According to PBEsol on HSE06 geometries, Mo substituting for Ga in monoclinic Ga$_2$O$_3$ (charge +2, spin 1/2, on the Ga site with 6 O at a mean 2.00 Å, about Cs symmetry, nucleus: Mo with 6 O at 1.90 to 2.09 Å, part of the defect and with the most spin) (remark: transition-metal guests' couplings missed their lab check; the orbital term is left out, and may be large) has an a$_{iso}$ for molybdenum-95 of 49.6 MHz and an anisotropic ⁹⁵Mo hyperfine constant b (A∥ = a + 2b) of 33.2 MHz.
At the r2SCAN ΔSCF level, an added O atom (bonded to 3 W at 1.99 to 2.13 Å; 1.2 Å outside the electrode's outer plane) at interstitial O (1.2 Å outside the electrode's outer plane) in a stack of amorphous SiO$_2$ layer between (110)-oriented tungsten electrodes with an additional 1.8 oxygen atoms per square nanometre (remark: atoms' shifts narrowly missed their lab check; one small model of the interface; the stack has a lower, rebuilt form; the shift's zero is unsure by a few tenths of an eV) shows a shift in the oxygen 1s core-electron binding energy from its mean between 3 and 5.5 Å from the metal in defect-free amorphous SiO$_2$ of -2.19 eV.